Calculated properties

r²SCAN predicts that Al2Li2SSe3 (space group #5) has a mean atomic volume of 22.3 Å3/atom.